Calculated properties

compound; case; theory; deformation energy of the sheet [eV]
one Li atom on free-standing single-layer 1H-MoS2 with 3 vacant S columns around one ring; activated state for permeation through the membrane; r2SCAN+rVV10; 1.38
one W atom on free-standing monolayer 1H-MoSe2 with two neighbouring empty Se columns; at the transition state for passing through; r2SCAN+rVV10; 1.36
one In atom on free-standing monolayer 1H-MoS2 with one S vacancy in the upper face; at the transition state for passing through; r2SCAN+rVV10; 7.03